At the r²SCAN+D3(BJ) level, monoclinic LaLuO6Y2 in Pm (remark: doubtful: it includes the strain energy of another functional's geometry) shows an energy of mixing from LaYO3 and LuYO3 in the P2/m structure of 4.418 meV/atom.